ClF [P2_1/c], at a pressure of 6 GPa | HSE06+D3 | lowest zone-center optical phonon frequency (negative if imaginary) 85.30 cm^-1
NbWVC3 [Amm2] | PBEsol | lowest zone-center optical phonon frequency (negative if imaginary) 130.2 cm^-1 | electron-phonon coupling constant λ 1.026 | electron mean free path at 300 K 1.860 nm
ordered In0.25Ga0.5Al0.25As [Pmm2], (001) in-plane biaxial strain of -0.8% | r2SCAN | lowest zone-center optical phonon frequency (negative if imaginary) 56.16 cm^-1
TaRuRhAl [I-4m2] | PBEsol | lowest zone-center optical phonon frequency (negative if imaginary) 146.0 cm^-1
CsH2N [Cm], (100) in-plane biaxial strain of +2% | r2SCAN+D3(BJ) | lowest zone-center optical phonon frequency (negative if imaginary) 44.84 cm^-1 | average high-frequency dielectric constant 2.733 | polarization-averaged long-wavelength refractive index 1.653
Ti3Au [P4/mmm], -1% biaxial strain in the (001) plane | r2SCAN | lowest zone-center optical phonon frequency (negative if imaginary) 102.0 cm^-1
ScHgGaAl [Pmmm] | LDA | lowest zone-center optical phonon frequency (negative if imaginary) 79.73 cm^-1
ordered Y2In1.5Ga0.5Se [Pm], +1.6% [010] uniaxial strain | PBEsol | lowest zone-center optical phonon frequency (negative if imaginary) 51.44 cm^-1
LuYO3 [P2_1/m] | r2SCAN+D3(BJ) | lowest zone-center optical phonon frequency (negative if imaginary) 106.7 cm^-1 | average high-frequency dielectric constant 3.585 | polarization-averaged long-wavelength refractive index 1.893
K2TeCl4 [I4/mmm] | PBEsol | lowest zone-center optical phonon frequency (negative if imaginary) 48.22 cm^-1 | average high-frequency dielectric constant 3.174 | polarization-averaged long-wavelength refractive index 1.782 | birefringence (n_e − n_o) -0.292
BaCaZnAs2 [Cmc2_1] | PBEsol | lowest zone-center optical phonon frequency (negative if imaginary) 63.10 cm^-1
InBiO2 [R-3m] | LDA | lowest zone-center optical phonon frequency (negative if imaginary) 58.23 cm^-1
La2Ga2TeSe3 [Pm] | PBEsol | lowest zone-center optical phonon frequency (negative if imaginary) 59.94 cm^-1
Rb2SeBr4I2 [C2/m] | MACE-MPA-0 (machine-learned potential) | lowest zone-center optical phonon frequency (negative if imaginary) 26.01 cm^-1
Sr2Se3 [I4_1md] | SOGGA | lowest zone-center optical phonon frequency (negative if imaginary) 22.83 cm^-1
cuprite (Cu2O), shear strain of +1.5% between the [110] and [001] directions | LDA | lowest zone-center optical phonon frequency (negative if imaginary) 44.95 cm^-1